First-principles data

DFT (PBEsol) gives Si₄Sn₃Ge [Pm] an average distance d_avg from Sn to the 4 nearest atoms of 2.601 angstrom and an average distance d_avg from Ge to the 4 nearest atoms of 2.492 angstrom.